Formula, Symmetry, System, Theory, Remark, Isotropic hyperfine coupling to arsenic-75 [MHz], "b(⁷⁵As) (anisotropic hf term, A∥ = a + 2b) [MHz]"
zinc-blende AsGa, F-43m, "substitutional Pt impurity at the Ga site (PtGa), charge +1, spin 1, about Cs symmetry, nucleus: As with 4 Ga at 2.45 to 2.46 Å, 6.2 Å from the atom with the most spin, mean of 2 alike, the lower in isotropic coupling's size of 2 such", PBEsol on HSE06 geometries, the ground state is unsure; sensitive to the k-mesh; the isotropic part lacks core polarization; in a test radical the isotropic part was over 25% off the all-electron value, 11.8, 7.34